First-principles data

When rhombohedral Cd1 Cs2 Na2 P2 in No. 166 is calculated with PET-MAD-S 1.6 (machine-learned potential), the V/N is 36.2 Å3/atom.
We ran BLYP on tetragonal Bi1 Ca2 O1 Sb1 Sr2 in No. 107 (under uniaxial strain of +1% in the [001] direction) and found that its V/N is 30.0 Å3/atom.
When trigonal As2 Ga3 N1 in No. 156 is calculated with DFT-LDA, the V/N is 18.3 Å3/atom.
We ran DFT (PBEsol) on orthorhombic Ga1 Pt5 in No. 65 and found that its V/N is 14.8 Å3/atom.